When BrHg2I (I4mm) (+1% biaxial strain in the (110) plane) is calculated with r2SCAN, the hole effective mass m_h* harmonically averaged over directions is 1.052 m0, the strain energy E_s is 1.312 meV per atom and the mean in-plane stress σ_∥ (positive = tensile) is 0.605 GPa.

We ran LDA+U on BaHf2O6Pb (P4/mmm) (remark: doubtful) and found that its hole effective mass m_h* harmonically averaged over directions is 1.481 m0.

When HfWO5 (I4mm) is calculated with revPBE (remark: doubtful), the hole effective mass m_h* harmonically averaged over directions is 1.656 m0.

When Ba2CaO6W (I4/m) (-1.5% biaxial strain in the (110) plane) is calculated with LDA (remark: doubtful), the hole effective mass m_h* harmonically averaged over directions is 2.488 m0.

We ran PBEsol on GeHfO8SnZr (Pm) (-1.5% uniaxial strain along [001]) and found that its hole effective mass m_h* harmonically averaged over directions is 1.762 m0, its strain energy E_s is 1.230 meV per atom and its uniaxial stress (tension positive) is -1.999 GPa.

When GeO4Sn (P6_3mc) is calculated with r2SCAN (remark: doubtful), the hole effective mass m_h* harmonically averaged over directions is 2.928 m0.

We ran r2SCAN on AlB3N4 (P-4m2) (-3% biaxial strain in the (110) plane) and found that its hole effective mass m_h* harmonically averaged over directions is 0.779 m0, its strain energy E_s is 28.89 meV per atom and its mean in-plane stress σ_∥ (positive = tensile) is -22.84 GPa.

We ran r2SCAN on S3Se2Zn5 (Cm) (+2% uniaxial strain along [001]) and found that its hole effective mass m_h* harmonically averaged over directions is 0.360 m0, its strain energy E_s is 2.860 meV per atom and its uniaxial stress (tension positive) is 2.291 GPa.

When Ca3Mg3N4 (P2/m) is calculated with PBE (remark: doubtful), the hole effective mass m_h* harmonically averaged over directions is 1.754 m0.

We ran TASK on cubic O3SrTi (Pm-3m) (remark: doubtful) and found that its hole effective mass m_h* harmonically averaged over directions is 0.990 m0.

When SnSi3O8 (C2) (-2.4% biaxial strain in the (001) plane) is calculated with revPBE+D3(BJ), the hole effective mass m_h* harmonically averaged over directions is 3.279 m0.

When RbLaS2 (R-3m) (-0.8% uniaxial strain along [0001]) is calculated with r2SCAN, the hole effective mass m_h* harmonically averaged over directions is 0.736 m0.

When Ge6Si5Sn (Cm) is calculated with PBE, the hole effective mass m_h* harmonically averaged over directions is 0.101 m0.

We ran r2SCAN on BCT-OZn and found that its hole effective mass m_h* harmonically averaged over directions is 0.532 m0. Experiment gives OZn (wurtzite, P63mc) a hole mass of 0.59 m_e.

When Fe3InO6 (R3) is calculated with PBEsol, the hole effective mass m_h* harmonically averaged over directions is 1.638 m0 and the largest on-site spin moment is 3.750 μ_B.

When AlN6Sc4Y (C2) is calculated with r2SCAN, the hole effective mass m_h* harmonically averaged over directions is 0.395 m0.